Computed values

Task: estimate the DFT-PBEsol result for IrGa2Al6 (space group P-62m).
Answer: DOS within ~0.2 eV of EF 0.290 states/eV per atom, shear modulus (VRH average) 43.21 GPa, aggregate Young's modulus Y (VRH) 112.3 GPa, second-order elastic constant C11 181.5 GPa, second-order elastic constant C12 54.55 GPa and second-order elastic constant C13 70.60 GPa

Q: What does DFT-PBEsol give for LuCu₄Al₈ (space group I4/mmm, no. 139)?
A: The mass density is 5.596 g/cm³, the mean NN distance is 2.605 angstrom, the unit cell dimension a is 8.702 angstrom, the c is 5.055 angstrom and the mean distance d_avg of the 20 nearest atoms from the Lu site is 3.196 angstrom.

Task: estimate the hybrid DFT (HSE06) result for AgCu3Au3 (space group I4mm).
Answer: volume per atom 15.2 Å3/atom

Q: What does rMS-RPBEl give for TaNbAu₈Ag₂ (space group P4/mmm, no. 123) (uniaxial strain ∥ [001]: +1.5%)?
A: The calculated band gap is 0.00 eV.

Q: What does DFT-PBEsol give for MoIr₃ (space group Cmcm, no. 63) (at the lattice parameters of MnIr₃)?
A: The mean NN distance is 2.636 angstrom and the mean distance d_avg of the 12 nearest atoms from the Mo site is 2.663 angstrom.

Task: estimate the DFT-PBEsol result for delta-Ni₂Si (uniaxial strain ∥ [010]: +1%).
Answer: DOS within ~0.4 eV of EF 0.422 states/eV per atom, E_strain 0.829 meV per atom and σ (uniaxial, tension positive) 2.456 GPa

Q: What does rev-vdW-DF2 give for Mg₃Sn₄GeO₈ (space group Pm, no. 6) (3 GPa)?
A: The longest Mg–neighbour distance in the first coordination sphere is 2.163 angstrom and the ΔV/V is -6.065 %.

Task: estimate the MACE-MPA-0 (machine-learned potential) result for Ti₇W₆O₃₀ (space group P3, no. 143) (remark: without LO-TO splitting).
Answer: ω_max(Γ) 936 1/cm

Q: What does ωB97X give for C₂₈H₁₈N₆ (space group P1̄, no. 2)?
A: The calculated lowest direct bandgap is 4.706 eV.

Task: estimate the hybrid DFT (HSE06) result for pseudobrookite-type Ga₂TiO₅.
Answer: calculated band gap 4.60 eV

Task: estimate the TM result for TaZrTi₂O₈ (space group P422, no. 89) (remark: doubtful: it includes the strain energy of another functional's geometry).
Answer: E_form -3.08 eV per atom

Q: What does DFT (r2SCAN) give for AuSbO₂ (space group R3̄m, no. 166) (-3% (0001) biaxial strain) (remark: doubtful)?
A: The c is 18.85 angstrom and the mean NN distance is 2.101 angstrom.

Q: What does rev-vdW-DF2 give for MoReS₃Se (space group P3m1, no. 156)?
A: The E_form is -0.62 eV per atom.

Q: What does MACE-MPA-0 (machine-learned potential) give for IrF₄ (space group Fdd2, no. 43) (remark: doubtful: it relaxed to a cell whose proportions differ from the given one's by over 8%)?
A: The volume per atom is 14.2 Å3/atom.

Task: estimate the DFT (LDA) result for UGa (space group Cmmm, no. 65) (Cmmm symmetry prior to relaxation) (remark: doubtful).
Answer: maximum spin magnetic moment on a single atom 0.806 μB

Task: estimate the GW (G0W0@PBEsol) result for CuInSi₂O₆ (space group R3, no. 146).
Answer: calculated band gap 1.89 eV

Task: estimate the BEEF-vdW result for InGa₃P₃Sb (space group P3m1, no. 156).
Answer: volume per atom 24.7 Å3/atom

Q: What does DFT-PBEsol give for PtAuAg2 (space group R-3m) (-2.4% uniaxial strain along [0001])?
A: The calculated band gap is 0.00 eV.

Q: What does N12-SX give for SbPOCl8 (space group Pnma) (at 0.5 GPa)?
A: The calculated lowest direct bandgap is 3.336 eV.

Q: What does DFT (LDA) give for Nb11Mo (space group Immm) (on the lattice of V11Mo)?
A: The DOS within ~0.4 eV of EF is 0.860 states/eV per atom.

Q: What does PET-OMat-S (machine-learned potential) give for TaTi3P4 (space group C2) (at 12 GPa)?
A: The volume per atom is 14.5 Å3/atom.

Q: What does DFT (r2SCAN) give for Ba₂CuNi₃P₈ (space group P4̄m2, no. 115)?
A: The unit cell dimension a is 6.547 angstrom, the c is 5.812 angstrom, the mass density is 5.080 g/cm³, the mean NN distance is 2.364 angstrom, the minimum first-shell distance around Cu is 2.294 angstrom and the longest Cu–neighbour distance in the first coordination sphere is 2.294 angstrom.

Q: What does DFT (r2SCAN) give for Ca₂Ir₄CdSi₃ (space group P4̄m2, no. 115)?
A: The volume per atom is 17.6 Å3/atom.

Q: What does hybrid DFT (HSE06) give for ordered GeSe₀.₂₅Te₀.₇₅ (space group Cm, no. 8) (strained +3.6% in shear between [010] and [001])?
A: The calculated band gap is 0.50 eV.